Simulation summary

Formula  Space group  Theory  Result  expt.
La₂GeTe₄  Cmcm  r2SCAN+rVV10  crystallographic density Dx 6.68 g/cm3; E_hull (compound itself excluded from the hull) 71 meV per atom; atomization energy per atom 4.56 eV/atom; N(EF) 0.20 per eV per atom  -
Pb₂S  P6₃/mmc  r2SCAN+rVV10  crystallographic density Dx 9.23 g/cm3; E_hull (compound itself excluded from the hull) 238 meV per atom; atomization energy per atom 3.30 eV/atom; N(EF) 0.44 per eV per atom  -
MnVO₄  Imma  r2SCAN+U  crystallographic density Dx 4.46 g/cm3; E_hull (compound itself excluded from the hull) 5 meV per atom  -
Ga₂RuO₃(O₂)₂  C2/m  r2SCAN+rVV10  crystallographic density Dx 5.48 g/cm3; E_hull (compound itself excluded from the hull) 248 meV per atom; atomization energy per atom 4.48 eV/atom  -
MnAl₃  P4₂/mnm  r2SCAN meta-GGA  crystallographic density Dx 3.47 g/cm3; E_hull (compound itself excluded from the hull) 90 meV per atom; atomization energy per atom 3.63 eV/atom; N(EF) 0.10 per eV per atom  MnAl3 (phase not stated): density 3.896 g/cm³ (X-ray)
Si₂S₅  Cmcm  r2SCAN+rVV10  crystallographic density Dx 2.01 g/cm3; E_hull (compound itself excluded from the hull) 112 meV per atom; atomization energy per atom 4.11 eV/atom  -
Sr₂Y₂Al₃TaO₁₂  P1  r2SCAN meta-GGA  crystallographic density Dx 6.11 g/cm3; E_hull (compound itself excluded from the hull) 60 meV per atom; atomization energy per atom 6.68 eV/atom  -
Sc₂Mn₅  C2  r2SCAN meta-GGA  crystallographic density Dx 5.13 g/cm3; E_hull (compound itself excluded from the hull) 19 meV per atom; atomization energy per atom 3.56 eV/atom; N(EF) 0.54 per eV per atom  -